With DFT (LDA), we obtain for SnGeSi4 [C2221] a calculated E_g of 0.32 eV.